amorphous indium gallium zinc oxide with an atomic ratio of In:Ga:Zn = 10:1:1, In atom (bonded to 6 O; 2.82 Å from the defect) at interstitial H (charge -1; as a hydroxyl; nearest metals In at 2.6 Å, In at 2.6 Å, In at 2.8 Å, In at 2.9 Å and Zn at 2.9 Å) / r2SCAN meta-GGA (remark: not checked against measurements; a learned potential made the glass; metals trap two of the electrons, and in HSE06 such forms are almost never as stable as charge +1; includes a lasting rearrangement of the glass; without the cell's charged background, about 0.2 eV higher per unit of positive charge; with the core hole its sign may differ) / initial-state In 1s core-level shift (CLS) from the mean In binding energy in the defect-free film 0.23 eV / initial-state chemical shift of the In 1s XPS binding energy from the same atom's defect-free value 0.14 eV
gaseous GaMeBr2, name: dibromo(methyl)gallium / binary-encounter-Bethe (BEB) theory on G0W0 levels//ωB97X-D3(BJ) (remark: not checked against measurements) / electron impact energy at maximum σ_ion 66 eV
amorphous phase of GeS2, reaction S-S + HCl → S-Cl + H-S of one molecule with one S-S bond, at one typical 2.06 Å bond, attacked S bonded to 1 S and 1 Ge, leaving S bonded to 1 S and 1 Ge at 100° to the bond / r²SCAN on r²SCAN+rVV10 geometries (remark: the same calculation in r2SCAN+rVV10 missed its lab check on reaction energies; a learned potential made the glass; the molecule splits at another bond first) / energy of the product minus that of the free molecule plus the empty glass 1.06 eV
hydrogenated amorphous carbon with 36 atomic percent hydrogen (simulated as C96H54), reaction C=C + HBr → C(Br)-CH of one molecule with one C=C bond, at one 1.35 Å bond picked for a low transition state, with the attacked C bonded to 1 H and 2 C, and the double bond's other C to 1 H and 2 C at angles of 118° and 125° to the bond / PBE0-D3(BJ) on r²SCAN+rVV10 geometries (remark: the glass is a bond-switching model; the molecule is no longer intact at the start) / calculated HOMO–LUMO gap of the reactant-complex cell at Γ 1.92 eV
non-crystalline In-Ga oxide of metal composition In:Ga = 1:2, O atom (bonded to 1 In and 2 Ga at 1.83 to 2.14 Å) (the higher in coupling of 2 such), pristine, quenched model 8 / r2SCAN meta-GGA (remark: such values missed their lab check; a learned potential made the glass) / nuclear quadrupole coupling constant C_Q of ¹⁷O 5.84 MHz / electric field gradient asymmetry parameter 0.36
vacancy-compensated Sc-doped Pca2₁ Hf0.25Zr0.75O2, Sc on 12.5% of cation sites and vacancies on 3.12% of O sites, unstressed, disorder represented by a single Zr21Hf7Sc4O62 quasirandom cell / r²SCAN+rVV10 / effective CN of Sc 6.2 / mean bond length of scandium atoms 2.136 Å / effective CN of Zr 6.6 / mean bond length of zirconium atoms 2.139 Å / effective CN of Hf 6.5 / mean bond length of hafnium atoms 2.124 Å
C [Fd-3m], S on C's site next to interstitial H, charge 0, spin 1/2, about Cs symmetry, nucleus: C with 4 C at 1.52 to 1.57 Å, 2.48 Å from the atom with the most spin, mean of 2 alike / r²SCAN on HSE06 geometries / net spin within the atom's Voronoi cell 0.026 electrons
amorphous indium gallium zinc oxide with an atomic ratio of In:Ga:Zn = 3:2:1, In atom (neighbours O at 2.05, 2.16, 2.19, 2.21, 2.36 and 2.60 Å; nearest metal Zn at 3.18 Å; 4.51 Å from the defect) at an O vacancy with one H 3.1 Å away (charge 0; as H on metal; the missing O was bonded to 2 In and 2 Ga; the metals nearest to the vacant site are Zn at 2.2 Å, In at 2.2 Å, In at 2.3 Å, In at 2.5 Å and Ga at 3.6 Å) / HSE06 on r²SCAN geometries (remark: not checked against measurements; a learned potential made the glass; it may ionize in a larger cell; this method's Ga and In couplings were 30 to 70% too small in two measured radicals; the isotropic part lacks core polarization; this form is never the stable one in HSE06) / isotropic ¹¹⁵In HFCC 321 MHz / smallest-magnitude eigenvalue of the In-115 hyperfine matrix 318 MHz / ¹¹⁵In HFCC (intermediate-magnitude principal component) 318 MHz / ¹¹⁵In hyperfine coupling tensor principal component (largest in magnitude) 326 MHz
amorphous phase of Zn2SiO4, reaction Si-O + H2 → Si-H + H-O of one molecule with one Si-O bond, at a 1.61 Å scissile bond chosen as representative, where the attacked silicon has 4 O ligands and the leaving oxygen binds 1 Si and 2 Zn at 118° and 148° to the bond / PBE0-D3(BJ) on r²SCAN+rVV10 geometries (remark: not checked against measurements; a learned potential made the glass; the search is unsure in glasses with a metal) / relative energy ΔE of the reactant complex (free gas + empty glass = 0) -0.10 eV
HCOOH(ads) → COOH(ads) + H(ads) on Me-amd-precovered (2.5 nm⁻²) Rh(111), 1.57 nm² cell, Me-amd: N,N'-dimethylacetamidinate / harmonic transition-state theory on r²SCAN+rVV10//rev-vdW-DF2 (remark: the same calculation in rev-vdW-DF2 missed its lab check on clean surfaces' barriers; the barrier may be too high, as the path starts above the reactants' lowest state; any barrier to entering the layer is left out; the slab's lower magnetic state isn't used) / log10 of the reactive sticking probability at 300 °C, assuming no blocking by the layer 0.0
ZnO(0001) (wurtzite, hydroxylated, 5.6 bridging OH/nm²), adsorbed product of the step O-H* + O-InMe2* → (O)2InMe* + CH4 (earlier: InMe3 binds at O-H and loses Me as CH4), adsorbate coverage of 0.92 per nm² / r²SCAN on r²SCAN+rVV10 geometries (remark: the slab has an unscreened polarization field; the product may have lower forms) / adsorbate-induced vacuum level shift relative to the adsorbate-free surface 0.69 eV
hydroxyl-terminated monoclinic HfO2(-111) with 2.3 terminal and 2.3 bridged OH per nm², band of the antisymmetric Mo-C stretch of C bonded to Mo and O (the lower in wavenumber of 2 such; 2 modes per cell) at the reacting site after the step Mo(CO)6 → Mo(CO)5* + CO, simulation cell of 1.3 nm² / r²SCAN+rVV10 (remark: such values missed their lab check in r2SCAN+rVV10; the product may have lower forms) / lowest harmonic frequency in the band 360 1/cm / highest harmonic frequency in the band 366 1/cm
CoCp(CO)2 adsorbed on bare TiN(111), ending in Ti, molecular adsorption, coverage 1.08 nm⁻² / r²SCAN+rVV10 (remark: partly dissociated, with a bond stretched by over 18%; may include a change of the slab's magnetic state; the slab's magnetism is unchecked; the slab's magnetism is probably much exaggerated) / min. d(C–Ti), adsorbate C to surface Ti 2.09 Å / min. d(Co–Ti), adsorbate Co to surface Ti 2.51 Å / min. d(O–Ti), adsorbate O to surface Ti 2.09 Å / largest Δr(Co–C) upon adsorption 2.352 Å / largest Δr(C–O) upon adsorption 0.259 Å / largest change in C-C bond length on adsorption 0.106 Å
pre-reaction complex of the gas-phase oxidative addition RuCl4 + H2O → RuH(OH)Cl4, multiplicity = 1 / PW6B95-D3(BJ)//ωB97X-D3(BJ) (remark: not checked against measurements; a ground state's spin is unsure) / relative enthalpy at 298 K (vs. separated reactants) -51.4 kJ/mol
oxidative addition reaction Mo(CH2CHCHCH2)2 + SiH2Cl2 → Mo(CH2CHCHCH2)2(SiH2Cl)Cl in the gas phase / PW6B95-D3(BJ)//ωB97X-D3(BJ) (remark: the same calculation in ωB97M-V missed its lab check on transition metals' reaction enthalpies) / enthalpy of reaction at 298 K -136.5 kJ/mol
non-crystalline Ga-Zn oxide of metal composition Ga:Zn = 2:1, O atom (bonded to 1 Ga and 2 Zn; to 1 Ga and 3 Zn without the defect; 3.46 Å from the defect) at interstitial H (charge -1; as H on metal; nearest metals Ga at 1.5 Å, Zn at 2.2 Å, Ga at 2.7 Å, Ga at 3.2 Å and Zn at 3.7 Å) / HSE06 on r²SCAN geometries (remark: such values missed their lab check; a learned potential made the glass; usually not the lowest form at this charge) / nuclear quadrupole coupling constant C_Q of ¹⁷O 4.41 MHz
amorphous indium gallium zinc oxide with an atomic ratio of In:Ga:Zn = 3:1:1, O atom (bonded to 2 In and 1 Ga; 2.95 Å from the defect) at interstitial H (charge +1; as a hydroxyl; nearest metals Zn at 2.4 Å, Zn at 2.4 Å, In at 2.7 Å, In at 2.9 Å and Ga at 3.0 Å) / r2SCAN meta-GGA (remark: such values missed their lab check; a learned potential made the glass) / nuclear quadrupole coupling constant C_Q of ¹⁷O 3.57 MHz / electric field gradient asymmetry parameter 0.24
aqueous conversion of [Zn(C4H13N3)(H2O)3]²⁺ (octahedral, singlet, ligand bound by 3 amine N) to [Zn(C4H13N3)(H2O)2]²⁺ (trigonal bipyramidal, singlet, ligand bound by 3 amine N), balanced by liquid water; ligand, in any protonation state: diethylenetriamine / ωB97M-V/SMD//B3LYP-D4 with no outer waters (remark: not checked against measurements) / standard Gibbs energy difference (products − reactants) at 25 °C -10.1 kJ/mol
non-crystalline In-Zn oxide of metal composition In:Zn = 2:1, Zn atom (bonded to 4 O; 3.87 Å from the defect) at an O vacancy holding two H (charge 0; as two H on metals; the missing O was bonded to 4 In; nearest metals In at 2.1 Å, In at 2.3 Å, In at 2.4 Å, In at 2.8 Å and Zn at 3.7 Å) / HSE06 on r²SCAN geometries (remark: such values missed their lab check; a learned potential made the glass) / ⁶⁷Zn quadrupole coupling constant (C_Q) 15.6 MHz
titanium diboride (TiB2) [No. 191], vacancy-assisted iron migration, substitutional on the Ti site, paired with V_Ti / RPBE on r²SCAN geometries (remark: not checked against measurements; may not be converged with the cell's size) / vacancy–solute binding energy, positive for attraction 0.08 eV
near-interface H interstitial in HfO2/Ge(001), 0.2 Å into the amorphous HfO2 from interface 1, the upper (001) face of Ge against HfO2, bonded to 1 O at charge +1, bonded to 1 O at charge -1 / HSE06 hybrid DFT (remark: one site in one model; one charge is only metastable; includes a wider rearrangement of the stack; the H stays a proton, with its electrons on the stack's own atoms; not converged with the cell's size; this method missed its lab check) / energy of the +1/0 charge transition level above the valence-band maximum of germanium 0.97 eV / depth of the (+1/0) transition level below the Ge conduction band edge -0.30 eV / (+1/0) charge transition level above the a-HfO2 VBM 2.86 eV / E_C − E_t (+1/0, a-HfO2) 2.70 eV / energy of the +1/-1 charge transition level above the valence-band maximum of germanium 0.69 eV / depth of the (+1/-1) transition level below the Ge conduction band edge -0.02 eV
hydroxylated α-Al2O3(0001), with 15.3 bridging OH per nm², reaction O-H* + YCp3 → O-Y(C5H5)2* + CpH (first ligand exchange), 1.37 nm² cell / transition-state theory on rev-vdW-DF2//r²SCAN+rVV10 (remark: r2SCAN+rVV10 missed its lab check on barriers) / log10 of the first-order rate constant in s⁻¹ for barrier crossing from the adsorbed state at 100 °C 1.2 / log10 of the first-order rate constant in s⁻¹ for barrier crossing from the adsorbed state at 200 °C 3.6 / log10 of the first-order rate constant in s⁻¹ for barrier crossing from the adsorbed state at 300 °C 5.2 / log10 of the first-order rate constant in s⁻¹ for barrier crossing from the adsorbed state at 400 °C 6.3
hydroxylated MgO(111) (13.1 bridging OH/nm²), Ga atom (bonded to 3 C, and to O of the surface) of intact adsorbed GaMe3, adsorbate coverage of 1.09 per nm² / PBEsol ΔSCF on r²SCAN+rVV10 geometries (remark: not checked against measurements) / XPS shift ΔE_B of Ga 2p3/2 relative to Ga with 3 C neighbours in trimethylgallium vapour -3.55 eV
polar o-HfO2 co-doped on the cation sublattice with Sr (6.25%) and Ta (12.5%), unstressed, disorder represented by a single Hf26Ta4Sr2O64 quasirandom cell / DFT-LDA (remark: not checked against measurements) / lattice constant a 5.192 Å / lattice constant b 4.991 Å / cell length c 5.042 Å